According to r2SCAN+rVV10, AlSb(110) [F-43m] on a CuGaTe2(110) [I-42d] substrate, lattice match 3 (remark: this method missed its lab check) has a valence band offset (AlSb relative to CuGaTe2) of -0.14 eV and a conduction band offset (AlSb relative to CuGaTe2) of 0.51 eV.